{"formula": "clean monoclinic HfO2(-111) surface", "case": "surface O atom (bonded to 3 Hf, and to Mo of the adsorbate; 0.6 Å below the adsorbate-free surface's top heavy atom) beside the adsorbed product of the step MoF6 → MoF5* + F*, coverage 0.76 per nm²", "xc": "PBEsol ΔSCF on r2SCAN+rVV10 geometries", "remark": "its lab check passed, but had no case like this; the product may have lower forms", "O 1s XPS peak position on a binding-energy scale zeroed at the adsorbate-free surface's vacuum level and calibrated with one measured line [eV]": 535.92, "O 1s chemical shift referenced to the substrate's own O 1s line [eV]": 0.27}
{"formula": "α-cristobalite SiO2(101) with 4.9 Q³ silanols/nm²", "case": "O atom (in Cl3H2HfO3Zr; bonded to H, Hf and Zr) of the adsorbed product of the step Hf-O-H* + ZrCl4 → Hf-O-ZrCl3* + HCl (earlier: HfCl4 binds at O-H and loses Cl as HCl, then H2O replaces the grafted group's Cl with OH, releasing HCl (three times)), coverage 0.61 per nm²", "xc": "r2SCAN ΔSCF on r2SCAN+rVV10 geometries", "remark": "its lab check passed, but had no case like this; the product may have lower forms", "O 1s XPS peak position on a binding-energy scale zeroed at the adsorbate-free surface's vacuum level and calibrated with one measured line [eV]": 538.47, "O 1s chemical shift referenced to the substrate's own O 1s line [eV]": 0.50, "initial-state component of the O 1s binding energy shift with respect to the substrate line [eV]": 0.68, "O 1s final-state shift vs. the substrate line [eV]": -0.18}
{"formula": "Si(100)-(2×1), with one OH and one H on each dimer, and every OH on the same side of the row", "case": "surface O atom (bonded to Si, and to Mo of the adsorbate; level with the adsorbate-free surface's top heavy atom; one of 2 alike) beside the adsorbed product of the step O-H* + O-MoO2Cl* → (O)2MoO2* + HCl (earlier: MoO2Cl2 binds at O-H and loses Cl as HCl), coverage 0.85 per nm²", "xc": "r2SCAN ΔSCF on r2SCAN+rVV10 geometries", "remark": "its lab check passed, but had no case like this; the product may have lower forms; less sure, as electrons probably drifted into a level that the hole pulls down", "O 1s XPS peak position on a binding-energy scale zeroed at the adsorbate-free surface's vacuum level and calibrated with one measured line [eV]": 535.76}
{"formula": "hydroxyl-terminated α-Al2O3(0001) at a bridging OH coverage of 15.3 nm⁻²", "case": "surface O atom (bonded to H and 2 Al, and to Zr of the adsorbate; 0.1 Å above the adsorbate-free surface's top heavy atom) beside the adsorbed product of the step O-H* + O-ZrCl3* → (O)2ZrCl2* + HCl (earlier: ZrCl4 binds at O-H and loses Cl as HCl), coverage 0.73 per nm²", "xc": "PBEsol ΔSCF on r2SCAN+rVV10 geometries", "remark": "its lab check passed, but had no case like this; the product may have lower forms", "O 1s XPS peak position on a binding-energy scale zeroed at the adsorbate-free surface's vacuum level and calibrated with one measured line [eV]": 536.12, "O 1s chemical shift referenced to the substrate's own O 1s line [eV]": 1.78}